With HSE06, we obtain for Ga5HfMg2(100) (I4/mmm, tetragonal) (4.0 Å film) a DOS near EF (about ±0.2 eV) of 0.523 states/eV per atom. With HSE06, we obtain for ordered PbSe0.4Te0.6 (I4/mmm, tetragonal) a calculated minimum direct band gap of 0.884 eV. With r2SCAN, we obtain for Pb3Sn3Se2Te4 (Cm) an a-axis length of 15.17 Å, a cell parameter along the b axis of 4.472 Å and a lattice parameter c of 12.97 Å. With PBEsol, we obtain for Al4NiGdGe2 (R-3m, rhombohedral) a DOS near EF (about ±0.4 eV) of 0.282 states/eV per atom and a largest local magnetic moment (spin contribution) of 6.955 μB. Calculations on the neutral point defect Va(P) (site 8 of 8) in Mo3W2Ta3P8 (Pm, monoclinic) (32-atom cell, from the pure elements) with PBEsol yield a defect formation energy of 3.63 eV. With SevenNet-l3i5 (machine-learned potential), we obtain for the point defect N(B) (site 1 of 3) in W3Ta3B4 (Cm, monoclinic) (1 in 12) a ΔE_sub of 1.50 eV. With DSH, we obtain for hexagonal InGaO3 (P63/mmc) a calculated largest spacing between adjacent energy levels near the Fermi level of 4.299 eV and a calculated E_LUMO − E_HOMO of 4.299 eV. Experimentally, InGaO3 (β-Ga2O3 type, C2/m) has a band gap of 3.3 eV (approximate). With HSE06+D3(BJ), we obtain for a 2D form of ScSiSe3 (R-3, rhombohedral) (4 layers) an electron band mass of 0.49 m₀. With BEEF-vdW, we obtain for the neutral point defect Va(Cu) (site 6 of 8) in Al3Cu8Ru (P3m1, trigonal) (36-atom cell) a DOS near EF (about ±0.4 eV) of 0.382 states/eV per atom. Calculations on the point defect Mn(Zn) in kesterite-type SnZnCu2S4 (1 in 4) with r2SCAN yield a ΔE_sub of -0.28 eV. With HISS, we obtain for ordered Cd0.6Hg0.4S0.8Se0.2(100) (I-4m2, tetragonal) (4.2 Å film) an ionisation energy of 6.29 eV. Calculations on a neutral Cu vacancy (6-fold site) in MgCu5 (F-43m) (48-atom cell) with HSE06 yield a DOS near EF (about ±0.4 eV) of 0.274 states/eV per atom. With rev-vdW-DF2, we obtain for a 2D form of ε-InSe (P-6m2, hexagonal) (3 layers) a hole eff. mass (directional harmonic avg.) of 1.491 m₀. With v2-sregTM, we obtain for CrB-type YSi(001) (5.7 Å film) a DOS near EF (about ±0.2 eV) of 1.142 states/eV per atom. Calculations on a 2D form of Ga4In2Te3Se3 (Cm, monoclinic) (1 layer) with rev-vdW-DF2 yield a calculated band gap of 1.30 eV. With HSE06, we obtain for KTaO3 (Cmmm) a calculated largest spacing between adjacent energy levels near the Fermi level of 3.586 eV and a calculated E_LUMO − E_HOMO of 3.586 eV. Experiment gives KTaO3 (Pm-3m) a band gap of 3.6 eV (n-type).